We ran r2SCAN on an In atom (neighbours O at 2.03, 2.07, 2.11, 2.23 and 2.40 Å; nearest metal Ga at 3.02 Å) in reduced-density amorphous InGaZnO4 (ρ = 4.75 g cm⁻³) (pristine structure from quench run 1) (remark: not checked against measurements; a learned potential made the glass) and found that its initial-state In 1s binding-energy shift (relative to its element's mean in the defect-free film) is 0.02 eV.

When a polar o-phase (Pca21) ZrO2 (001) film with 8 layers of metal ions and vacuum on both sides (spontaneous polarization along c, (1×2) supercell, 1 O²⁻/53 Å² shifted from the − face to the + face) is calculated with r²SCAN+rVV10 (remark: not checked against measurements; rough, as the bare film leaves this phase), the energy change from the bare film (per pair of charges put on the faces, negative if favorable) is 1.977 eV.

We ran ωB97M(2)//PBE0-D3(BJ) on the gas-phase reaction SiMe3(NHSiMe3) → SiMe2(NHSiMe3) + Me and found that its bond dissociation enthalpy at 298 K is 391.6 kJ/mol.

When wurtzite-structure AlN with 33.3% of its cation sites occupied by La ((0001) growth plane, +1% biaxial strain, disorder represented by a single quasi-random Al32La16N48 supercell) is calculated with r²SCAN+rVV10, the volume per cation site is 26.98 Å³, the c/a ratio is 1.570, the mean internal parameter u is 0.3867 and the mean in-plane stress (positive if tensile) is 2.2 GPa.